First-principles data

trigonal Ti3O in P-31c by DFT-r2SCAN => phonon cut-off frequency ν_max 495 cm⁻¹, mean phonon frequency 294 cm⁻¹, ΘD from the first moment of the phonon DOS 564 K, largest phonon DOS gap 68 cm⁻¹, ZPVE 54.7 meV/atom, specific heat at constant volume at 298 K 0.523 kJ/(kg K)
rhombohedral Pr(HCO2)3 in R3m by DFT-r2SCAN => phonon cut-off frequency ν_max 3036 cm⁻¹, mean phonon frequency 826 cm⁻¹, ΘD from the first moment of the phonon DOS 1584 K, largest phonon DOS gap 1336 cm⁻¹, ZPVE 153.5 meV/atom, specific heat at constant volume at 298 K 0.638 kJ/(kg K)
monoclinic KNaZnO2 in C2/c by DFT-r2SCAN => phonon cut-off frequency ν_max 557 cm⁻¹, highest LO phonon frequency at Γ 557 cm⁻¹, mean phonon frequency 247 cm⁻¹, ΘD from the first moment of the phonon DOS 473 K, largest phonon DOS gap 10 cm⁻¹, ZPVE 45.9 meV/atom
tetragonal Sn2GeSi in I-42d by DFT-r2SCAN => phonon cut-off frequency ν_max 345 cm⁻¹, highest LO phonon frequency at Γ 345 cm⁻¹, mean phonon frequency 184 cm⁻¹, ΘD from the first moment of the phonon DOS 354 K, largest phonon DOS gap 89 cm⁻¹, ZPVE 34.3 meV/atom
orthorhombic Zr3GeO in Cmcm by DFT-r2SCAN => phonon cut-off frequency ν_max 448 cm⁻¹, mean phonon frequency 217 cm⁻¹, ΘD from the first moment of the phonon DOS 416 K, largest phonon DOS gap 60 cm⁻¹, ZPVE 40.3 meV/atom, specific heat at constant volume at 298 K 0.311 kJ/(kg K)
Al3Sn(BO3)4 in R32 by DFT-r2SCAN (remark: may be too low, without LO-TO splitting) => phonon cut-off frequency ν_max 1437 cm⁻¹
MgZnSe2 in Pmn21 by r²SCAN+rVV10 => phonon cut-off frequency ν_max 331 cm⁻¹, highest LO phonon frequency at Γ 331 cm⁻¹, mean phonon frequency 174 cm⁻¹, ΘD from the first moment of the phonon DOS 334 K, largest phonon DOS gap 47 cm⁻¹, ZPVE 32.4 meV/atom
monoclinic NiFeS4 in P21/c by DFT-r2SCAN => phonon cut-off frequency ν_max 472 cm⁻¹, mean phonon frequency 285 cm⁻¹, ΘD from the first moment of the phonon DOS 546 K, largest phonon DOS gap 27 cm⁻¹, ZPVE 52.9 meV/atom, specific heat at constant volume at 298 K 0.523 kJ/(kg K)
Dy2SnS5 in Pbam by DFT-r2SCAN => phonon cut-off frequency ν_max 351 cm⁻¹, highest LO phonon frequency at Γ 351 cm⁻¹, mean phonon frequency 195 cm⁻¹, ΘD from the first moment of the phonon DOS 374 K, largest phonon DOS gap 0 cm⁻¹, ZPVE 36.2 meV/atom
ZnBeSe2 in P-4m2 by DFT-r2SCAN => phonon cut-off frequency ν_max 543 cm⁻¹, highest LO phonon frequency at Γ 543 cm⁻¹, mean phonon frequency 231 cm⁻¹, ΘD from the first moment of the phonon DOS 443 K, largest phonon DOS gap 119 cm⁻¹, ZPVE 43.0 meV/atom
monoclinic CsEuAsS3 in P21/c by r²SCAN+rVV10 => phonon cut-off frequency ν_max 381 cm⁻¹, highest LO phonon frequency at Γ 380 cm⁻¹, mean phonon frequency 154 cm⁻¹, ΘD from the first moment of the phonon DOS 295 K, largest phonon DOS gap 68 cm⁻¹, ZPVE 28.6 meV/atom
monoclinic Na2AgF4 in P21/c by DFT-r2SCAN => phonon cut-off frequency ν_max 485 cm⁻¹, highest LO phonon frequency at Γ 485 cm⁻¹, mean phonon frequency 224 cm⁻¹, ΘD from the first moment of the phonon DOS 431 K, largest phonon DOS gap 42 cm⁻¹, ZPVE 41.7 meV/atom